Calculated properties

| crystal | symmetry | system | theory | remark | net magnetization [μB/atom] |
|---|---|---|---|---|---|
| V2TiReS8 | Pmm2, no. 25 | Pmm2-type order, 0% pairs of dissimilar atoms | rVV10 | - | 0.2 |
| Mg2GdAg | I4/mmm, no. 139 | under an applied pressure of 3 GPa | DFT (PBEsol) | - | 0.0 |
| pyrochlore Gd2Sn2O7 | - | +3.6% shear, axes [110] and [001] | HSE06 hybrid DFT | - | 1.3 |
| Cr2FeGaN | P4/mmm, no. 123 | (001) biaxial strain, ε = +2.4% | r2SCAN meta-GGA | - | 1.6 |
| Sr2Rh4NiBi3 | P-4m2 | on the lattice of Sr2Rh4NiSb3 | r2SCAN meta-GGA | - | 0.1 |
| Ag2CoSiTe4 | I-42m, no. 121 | +2.4% (001) biaxial strain, out-of-plane dimension fixed | HSE06 hybrid DFT | - | 0.4 |
| VPd2Cu | Fmmm, no. 69 | - | optB86b-vdW | - | 0.0 |
| MnCo2Pd9 | P4/mmm, no. 123 | in the unit cell of MnCo2Ni9 | TM | - | 0.8 |
| Co2PtNi3 | P3m1, no. 156 | (0001) biaxial strain, ε = -3.6% | WC | - | 0.9 |
| Rh5Fe | P4/mmm | - | rMS-RPBEl | - | 0.0 |
| Tb2O2Se | I4/mmm | - | DFT-LDA | - | 2.4 |
| Rb2CuCrCl6 | P-3m1, no. 164 | ↑↑↓ spin order | HSE06 hybrid DFT | - | 0.1 |
| MnMo | P4/nmm, no. 129 | - | PBEsol+SOC | not the ground state | 0.6 |
| Sr2UNiO6 | Fm-3m | - | PBEsol+U | - | 0.2 |
| CrCoPt6 | P4mm | - | r2SCAN meta-GGA | - | 0.0 |
| BaNiC2O6 | R-3m, no. 166 | - | r2SCAN-L | not the ground state | 0.2 |